Simulation summary

Crystal; Space group; Case; Method; Result
Sr2Mg3H10; C2/m, monoclinic; mobile electrons; HSE06 with spin–orbit coupling; "Seebeck coefficient at 600 K and a carrier concentration of 1e+18 cm⁻³ -591 μV K⁻¹; Seebeck coefficient at 600 K and a carrier concentration of 1e+19 cm⁻³ -393 μV K⁻¹; Seebeck coefficient at 600 K and a carrier concentration of 1e+20 cm⁻³ -200 μV K⁻¹; Seebeck coefficient at 600 K and a carrier concentration of 1e+21 cm⁻³ -63 μV K⁻¹"
takedaite (calcium orthoborate); -; -; DFT-r2SCAN; "mean on-site force constant Φii of Ca 140 N/m; mean on-site force constant Φii of B 615 N/m; mean on-site force constant Φii of O 300 N/m"